Computed values

formula	space group	case	method	distance from the Rh atom to its nearest neighbour, S (charge -2) [Å]	displacement of the Rh atom from the lattice site (charge -2) [Å]
2H-tungsten(IV) sulfide	P6_3/mmc, no. 194	Rh_W center	DD-RSH-CAM	2.28	0.61